Compound	Space group	System	Functional	Remark	Result
Sr4Mg3NiF16	Cm	-	PBE+U	-	heat of formation -3.84 eV atom⁻¹
Sb2SSeTe	-	sheet, biaxially strained in plane by +3%	HSE06@PBE	-	theoretical bandgap 1.07 eV
Mn2AuAl	Pmmm	-1.5% biaxial strain in the (001) plane	PET-OMat-S (machine-learned potential)	-	V/N 14.6 A^3/atom
ordered Si0.5Ge0.5O2	Cmmm	-	DFT-PBEsol	without LO-TO splitting	ω_max(Γ) 871 cm-1
Ag2PtH2	Immm	-	DFT-PBE	-	density of states N(E) averaged over approximately EF ± 0.2 eV 0.143 states/eV per atom
NbTaAsP	Imm2	ε_biax = -0.75% in the (001) plane	vdW-DF	-	average electron speed at the Fermi level 3.252 10⁵ m/s
AlGa2N3	P-3m1	P = 3 GPa	DFT-PBE	without LO-TO splitting	ω_max(Γ) 685 cm-1
NaSn3	Pm-3m	-2.4% uniaxial strain along [001]	PW91	doubtful	average electron speed at the Fermi level 7.053 10⁵ m/s
ZnNi2Zr2Ge	Amm2	uniaxial [010] strain of +1%	DFT-PBE	-	net magnetization 0.15 μB per atom
Pb2MgSSe2	P-3m1	-	DFT-PBE	doubtful	static relative permittivity 73.4
InBSb2	P3m1	-	DFT-r2SCAN	-	theoretical density 5.887 g/cm³; average nearest-neighbor distance 2.446 Å; a 4.108 Å; lattice parameter c 7.123 Å; average distance from the B site to its 4 nearest neighbors 2.425 Å
Al2RhRu	P4/mmm	-	DFT-PBEsol	-	bulk elastic modulus 218 GPa